DFT results

1. bare copper(111), reaction AlMe2(OiPr) → AlMe(OiPr)* + Me* (AlMe2(OiPr) = isopropoxodimethylaluminium) at a full inhibitor layer of acetylacetone (enol) (bound by Hacac → C5H7O2* + ½ H2; 2.7 per nm²), less one molecule per cell,, 1.48 nm² cell: rev-vdW-DF2//r2SCAN+rVV10 (remark: not checked against measurements; the inhibitors move aside, over an unknown barrier) reaction energy (from the separated reactants to the adsorbed products) -0.85 eV
2. monoclinic hafnium(IV) oxide, Ag_i defect, in the lowest form on its migration path: HSE06 (remark: a rival form or path lies close; not checked against measurements) lowest principal value of the elastic dipole (positive if it expands the crystal) (charge +1, Fermi level at the valence band top) 8.6 eV, middle principal value of the elastic dipole (positive if it expands the crystal) (charge +1, Fermi level at the valence band top) 15.8 eV, highest principal value of the elastic dipole (positive if it expands the crystal) (charge +1, Fermi level at the valence band top) 19.2 eV
3. gaseous TaCl3(OMe), name: trichloro(methoxo)tantalum: ωB97M-V//ωB97X-D3(BJ) (remark: not checked against measurements; spin-contaminated) adiabatic electron affinity 1.64 eV, anion vertical detachment energy 2.46 eV
4. a-InGaZnO4 (cooling rate 270 K/ps), O atom (neighbours Ga at 1.88 Å (which has 4 O), Ga at 1.97 Å (5 O), In at 2.24 Å (5 O), In at 2.55 Å (6 O)), defect-free, quenched sample 3, 1 eV broadening, energy scale calibrated to ZnO's measured peak: r2SCAN with half a core hole (remark: such values missed their lab check; a learned potential made the glass) onset of the O K-edge absorption (where the cross-section reaches 0.25 Mb) 532.33 eV, centroid of the O K-edge absorption (over 528 to 548 eV) 538.74 eV, peak energy of the O K-edge absorption (1st of 2 peaks) 535.5 eV, peak energy of the O K-edge absorption (2nd of 2 peaks) 543.9 eV
5. the gas-phase protolysis TiCl4 + HI → TiCl3I + HCl: ωB97M-V//ωB97X-D3(BJ) Eckart tunneling factor at the highest transition state (100 °C) 1.2, Eckart tunneling factor at the highest transition state (200 °C) 1.1, Eckart tunneling factor at the highest transition state (300 °C) 1.1, Eckart tunneling factor at the highest transition state (400 °C) 1.1
6. gaseous SnCl3(NHtBu), name: (tert-butylamido)trichlorotin: B2GP-PLYP-D3(BJ)//ωB97X-D3(BJ) (remark: not checked against measurements) vertical ionization energy 9.37 eV, vertical electron affinity 0.58 eV, adiabatic electron affinity 1.90 eV, anion vertical detachment energy 3.28 eV
7. single Ga atom on free-standing pristine h-BN monolayer, at the transition state for passing through: r2SCAN+rVV10 deformation energy of the sheet 12.12 eV
8. an adlayer of atomic B on Ir(211), 1.09 nm² cell: r2SCAN+rVV10//rev-vdW-DF2 mean formation energy per adsorbate (0.9 per nm², against BH3(g) and H2(g)) -2.48 eV, mean formation energy per adsorbate (3.7 per nm², against BH3(g) and H2(g)) -2.25 eV, mean formation energy per adsorbate (5.5 per nm², against BH3(g) and H2(g)) -1.93 eV, mean formation energy per adsorbate (23.8 per nm², against BH3(g) and H2(g)) -1.29 eV